{"formula": "ZrTi2Rh2In3", "sg": "Amm2", "xc": "r2SCAN", "ΔEf [eV/atom]": -0.58}
{"formula": "K4TiS4", "sg": "P42/nmc", "xc": "r2SCAN+rVV10", "closest Ti–S contact distance [angstrom]": 2.27, "closest K–S contact distance [angstrom]": 3.19}
{"formula": "ordered Ta1.5Nb0.5S3", "sg": "#182", "xc": "HSE06", "computed smallest direct gap [eV]": 0.65}
{"formula": "La2Nb2N5", "sg": "#12", "xc": "r2SCAN", "spectral reflectance R(λ) at 450 nm [%]": 30, "spectral reflectance R(λ) at 550 nm [%]": 27, "spectral reflectance R(λ) at 633 nm [%]": 26, "spectral reflectance R(λ) at 650 nm [%]": 25}